DFT results

Within DFT-PBEsol, AgCoSc2 in P4/mmm, tetragonal is found to have an average DOS within approximately ±0.2 eV of the Fermi level of 0.721 states/eV per atom, a Fermi-surface average of v_F of 3.893 10⁵ m/s, a DOS spin polarization near E_F of 1.21 % and a largest atomic spin magnetic moment of 0.522 μ_B.